First-principles data

PBEsol run on ordered WNi₃Si₀.₅Ge₁.₅ (space group I4mm) finished: cell volume per atom = 12.3 A^3/atom
r2SCAN run on CaMnSb₂ (space group P4/nmm), +3% equibiaxial strain in (001) finished: cell volume per atom = 27.2 A^3/atom